- TmSc3O6 in Ibca: r²SCAN (remark: 4f levels left out) calculated minimum direct band gap 4.61 eV
- Sr2Tc3O8 in Cmmm: HSE magnetic moment 0.0 μB per atom